| formula | case | functional | remark | transition level above valence band (+2/+1) [eV] | transition level below conduction band (+2/+1) [eV] |
|---|---|---|---|---|---|
| baddeleyite-type hafnium(IV) oxide | Ti_Hf–Va_O pair, O site in a shell of 3 Hf, mean radius 2.08 Å, charge states +2 and +1 with net moments of 0 μB and 1 μB respectively | HISS | this method missed its lab check | 3.28 | 3.29 |